Calculated properties

[PET-OMAD-S+D3(BJ) (machine-learned potential)] ordered AlSe0.5S0.5 (space group P3m1), +1.5% (0001) biaxial strain: elastic strain energy = 3.493 meV atom⁻¹, direction-averaged in-plane stress σip (positive for tension) = 1.670 GPa
[CHGNet 0.3.0 (machine-learned potential)] HfNbCN (space group R3m), ε_[1-100] = +3%, uniaxial: elastic strain energy = 5.402 meV atom⁻¹, axial stress under uniaxial loading (tensile positive) = 5.106 GPa
[revPBE+D3] ice VIII (H2O) (space group I41/amd), -1% (001) biaxial strain: elastic strain energy = 0.278 meV atom⁻¹, direction-averaged in-plane stress σip (positive for tension) = -0.812 GPa
[SevenNet-0 (machine-learned potential)] ZrPtS4 (zirconium platinum sulfide), 2D form, -1% in-plane uniaxial strain perpendicular to the shortest lattice vector: elastic strain energy = 0.371 meV atom⁻¹, in-plane uniaxial stress (+ tensile, − compressive) = -0.328 N/m
[PET-OMAD-S (machine-learned potential)] ordered Sn0.875Si0.125 (space group P3m1), -0.75% (10-10) biaxial strain: elastic strain energy = 0.833 meV atom⁻¹, direction-averaged in-plane stress σip (positive for tension) = -0.559 GPa
[PET-MAD-S 1.6 (machine-learned potential)] Ga3Al3N5P (space group P3m1), ε_[1-100] = -1%, uniaxial: elastic strain energy = 0.830 meV atom⁻¹, axial stress under uniaxial loading (tensile positive) = -2.216 GPa
[MACE-MPA-0 (machine-learned potential)] TlGaTe2 (thallium gallium telluride) (space group I4/mcm), ε_[001] = -3%, uniaxial: elastic strain energy = 5.657 meV atom⁻¹, axial stress under uniaxial loading (tensile positive) = -1.800 GPa
[PBEsol] Bi4AsO4I (space group C2/m), ε_[001] = +0.75%, uniaxial: elastic strain energy = 0.296 meV atom⁻¹, axial stress under uniaxial loading (tensile positive) = 0.617 GPa